DFT results

Compound & Symmetry & Theory & Theoretical VBM–CBM gap [eV] \\
\hline
tetragonal Ca2LaZn3 & P4/mmm & r²SCAN+SOC & 0.00 \\